Simulation summary

## Fe1 Sc1 Si1(100) slab (space group P4/nmm), 11.7 Å film
r2SCAN results
remark: doubtful
calculated band gap: 0.0 eV

## As1 Ga1 Ra1(11-20) slab (space group P3m1), 6.5 Å film
SG4 results
calculated band gap: 0.3 eV

## MnBiS2Cl (space group Pnma), (010) surface, 5.7 Å film
LDA results
remark: not the ground state; doubtful: the gap is so narrow that the bands may be crossed or inverted
calculated band gap: 0.0 eV

## V9W (space group P21/m)
HSE03 results
calculated band gap: 0.0 eV

## La6 P1 Sb5(010) slab (space group C2/m), 13.5 Å film
HSE06 results
calculated band gap: 0.0 eV

## Pt2 S10 Sn3 (space group C2/m), ultrathin sheet, 2 layers
r²SCAN+rVV10 results
calculated band gap: 1.7 eV

## Ag2 Ba1 Ge2(100) slab (space group I4/mmm), 4.6 Å film
r²SCAN+SOC results
calculated band gap: 0.0 eV

## Sr3LiAu2Sn3 (space group R32)
PBEsol results
calculated band gap: 0.0 eV

## hexagonal YH3O3 (space group P63/m), (10-10) surface, 10.8 Å film
HSE06 results
calculated band gap: 5.4 eV

## RbLiHgF6 (space group P312), (11-20) surface, 10.8 Å film
r2SCAN results
calculated band gap: 0.3 eV

## As4 Ga5 Sb1 (space group I-4)
sX-LDA results
calculated band gap: 0.9 eV

## Zr6CN2 (space group P-31m), (10-10) surface, 14.7 Å film
r²SCAN+SOC results
calculated band gap: 0.0 eV